DFT results

According to r2SCAN+rVV10, SnGeSe2 in P2_1/m has a 5s orbital population per Sn atom (occupied states) of 1.9, a tin 5s band centre (filled states only, Fermi level at zero) of -6.45 eV, a 5p orbital population per Sn atom (occupied states) of 1.8, a 4s orbital population per Ge atom (occupied states) of 1.9, a germanium 4s band centre (filled states only, Fermi level at zero) of -7.66 eV and a 4p orbital population per Ge atom (occupied states) of 1.9.

At the r2SCAN+rVV10 level, RbSmGeSe4 in P2_12_12_1 shows a 4p orbital population per Se atom (occupied states) of 4.6 and a centroid of the occupied Se 4p PDOS (E_VBM = 0) of -1.83 eV.

At the DFT-r2SCAN level, Sc3RhGa12 in P4/mmm shows a 4p orbital population per Ga atom (occupied states) of 2.1 and a gallium 4p band centre (filled states only, Fermi level at zero) of -4.18 eV.

At the DFT-r2SCAN level, BaCaSn4 in F-43m shows a 5p orbital population per Ba atom (occupied states) of 6.0, a barium 5p band centre (filled states only, Fermi level at zero) of -14.20 eV, a 5s orbital population per Sn atom (occupied states) of 1.6, a tin 5s band centre (filled states only, Fermi level at zero) of -6.87 eV, a 5p orbital population per Sn atom (occupied states) of 2.9 and a tin 5p band centre (filled states only, Fermi level at zero) of -2.82 eV.